Computed values

1. SrCu2Si2 [Fmmm]: PET-OMAD-S (machine-learned potential) GH 59.19 GPa, Young's modulus (Voigt–Reuss–Hill average) 144.4 GPa, elastic constant C11 170.0 GPa, elastic constant C12 31.22 GPa, elastic constant C13 52.36 GPa, elastic constant C33 162.3 GPa
2. TaCo4Al5 [P4/mmm]: SevenNet-0 (machine-learned potential) GH 55.55 GPa, Young's modulus (Voigt–Reuss–Hill average) 152.8 GPa, elastic constant C11 243.3 GPa, elastic constant C12 181.5 GPa, elastic constant C13 184.1 GPa, elastic constant C33 251.7 GPa
3. Cs4Ag2CuAuTe4 [Imm2]: DFT (PBEsol) GH 15.55 GPa, Young's modulus (Voigt–Reuss–Hill average) 39.58 GPa, max. Γ phonon freq. (computed cell) 170.7 cm⁻¹, energy relative to the composition-weighted average of Cs2AgAuTe2 and Cs2AgCuTe2 in their P-6m2 forms -1.363 meV per atom, Poisson's ratio (Voigt–Reuss–Hill average) 0.273, vL (polycrystal) 2.877 km/s
4. SrAu2In [R-3m]: SevenNet-0 (machine-learned potential) GH 14.55 GPa, Young's modulus (Voigt–Reuss–Hill average) 39.74 GPa, elastic constant C11 85.93 GPa, elastic constant C12 51.99 GPa, elastic constant C13 38.25 GPa, elastic constant C33 48.33 GPa
5. ZrZnGa2 [P4/mmm]: PET-OMat-S (machine-learned potential) GH 55.02 GPa, Young's modulus (Voigt–Reuss–Hill average) 139.0 GPa, elastic constant C11 166.5 GPa, elastic constant C12 62.59 GPa, elastic constant C13 57.83 GPa, elastic constant C33 190.9 GPa
6. VTiCN [P4/nmm]: MACE-MPA-0 (machine-learned potential) GH 152.1 GPa, Young's modulus (Voigt–Reuss–Hill average) 367.0 GPa, elastic constant C11 557.7 GPa, elastic constant C12 243.4 GPa, elastic constant C13 87.75 GPa, elastic constant C33 211.6 GPa
7. Rh3Cd2Sb [P-3m1]: SevenNet-l3i5 (machine-learned potential) (remark: doubtful: the cell is unstable against strain in DFT) GH 18.38 GPa, Young's modulus (Voigt–Reuss–Hill average) 53.07 GPa, elastic constant C11 208.7 GPa, elastic constant C12 140.9 GPa, elastic constant C13 119.7 GPa, elastic constant C33 248.2 GPa
8. ordered W0.75Mo0.25Ta2 [Immm]: EAM (force field) GH 86.39 GPa, Young's modulus (Voigt–Reuss–Hill average) 229.4 GPa, max. Γ phonon freq. (computed cell) 208.2 cm⁻¹, energy relative to the composition-weighted average of WMo3 and WTa3 in their Fm-3m forms -11.02 meV per atom, Poisson's ratio (Voigt–Reuss–Hill average) 0.328, vL (polycrystal) 4.466 km/s
9. Hg2CdZnTe4 [I-4]: DFT (PBEsol) GH 15.94 GPa, Young's modulus (Voigt–Reuss–Hill average) 42.63 GPa, elastic constant C11 56.30 GPa, elastic constant C12 37.07 GPa, elastic constant C13 37.22 GPa, elastic constant C33 56.56 GPa
10. WSnS2Te2 [C2]: PET-OMat-S (machine-learned potential) GH 3.45 GPa, Young's modulus (Voigt–Reuss–Hill average) 8.69 GPa, Poisson's ratio (Voigt–Reuss–Hill average) 0.259, vL (polycrystal) 1.567 km/s, polycrystalline shear wave velocity 0.894 km/s, Debye temperature from elastic constants 86.58 K
11. Bi2RuAlO6 [R-3]: MACE-MPA-0 (machine-learned potential) GH 46.91 GPa, Young's modulus (Voigt–Reuss–Hill average) 123.7 GPa, elastic constant C11 202.8 GPa, elastic constant C12 125.5 GPa, elastic constant C13 58.76 GPa, elastic constant C33 157.9 GPa
12. In4NAs2Bi [I-4]: DFT-LDA GH 24.01 GPa, Young's modulus (Voigt–Reuss–Hill average) 64.11 GPa, elastic constant C11 87.93 GPa, elastic constant C12 53.82 GPa, elastic constant C13 53.58 GPa, elastic constant C33 84.45 GPa